Computed values

V2WOs2Si (Cmmm) | r2SCAN | heat of formation: -0.31 eV/atom
GaAlGe2Te2 (R3m) | HSE06 | heat of formation: -0.34 eV/atom
PdPtCuGa intermetallic (No. 129) | PBEsol | heat of formation: -0.45 eV/atom
MgHF (No. 65) | HSE06 | heat of formation: -1.93 eV/atom
rubidium silver chromium oxide (RbAgCrO4) (No. 156) | r2SCAN+rVV10 | heat of formation: -1.65 eV/atom
MgZrPt2 intermetallic (No. 225) | r2SCAN | heat of formation: -1.03 eV/atom
CuHf2Te6 (Pm) | r2SCAN+rVV10 | heat of formation: -0.62 eV/atom
Ag6ZnGa intermetallic (No. 225) | PBEsol | heat of formation: -0.04 eV/atom
CaCuGa intermetallic (No. 62) | r2SCAN | heat of formation: -0.38 eV/atom
La5Sc3O12 (P-1) | r2SCAN | heat of formation: -3.73 eV/atom
SrCu2Ga intermetallic (No. 166) | PBEsol | heat of formation: -0.25 eV/atom
TlGeCl3 (No. 161) | r2SCAN+rVV10 | heat of formation: -1.07 eV/atom